Task: estimate the PET-MAD-S 1.6 (machine-learned potential) result for the (110) surface of HfTiSi4 (space group F222) (6.3 Å film).
Answer: surface energy 2.29 J/m2

Q: What does r2SCAN give for a (110)-oriented surface of rutile titanium(IV) oxide (space group P42/mnm, #136) (film thickness 16.2 Å)?
A: The surface energy is 0.79 J/m2.
As measured, TiO2 (rutile, P42/mnm) has a mean surface energy of 2.2 J/m² (surface enthalpy).

Q: What does PBEsol give for a (111)-oriented surface of L12 TaCo3 (film thickness 10.4 Å)?
A: The surface energy is 3.10 J/m2.

Q: What does MACE-MPA-0 (machine-learned potential) give for a (100)-oriented surface of orthorhombic PdNiSi2 (space group Pmn21, #31) (film thickness 6.8 Å)?
A: The surface energy is 1.53 J/m2.